{"compound": "H-terminated Si(110) surface, one H atop each top Si atom, after F substitution of 7.2 H nm⁻²", "system": "removal of one surface atom as SiF2(g), simulation cell with a 1.25 nm² cross-section parallel to the surface", "method": "HSE06//r²SCAN+rVV10", "remark": "not checked against measurements; an upper bound", "energy of removal at the most favourable site found, using surface ligands where any are needed [eV]": 3.38}